Simulation summary

DFT-r2SCAN run on Al5Ni4Ru (110) surface in #123, 4.1 Å thick finished: E_vac − E_F = 4.8 eV
DFT-HSE06 run on Al2Ti (10-10) surface in #194, 13.2 Å thick finished: E_vac − E_F = 4.1 eV
DFT-PBEsol run on Pt2RhRu3 (11-20) surface in #156, 4.1 Å thick finished: E_vac − E_F = 4.9 eV
DFT-r2SCAN run on ScTi3 in Cmcm, (001) surface, 7.0 Å film finished: E_vac − E_F = 4.1 eV